Simulation summary

hexagonal Ru in No. 194, Mn_Ru-C_i pair, 96-site cell, d_pair = 4.50 Å, 1 host neighbor in common, CN(C–Ru) = 6 / DFT (r2SCAN) / shortest C-Ru interatomic distance: 1.99 Å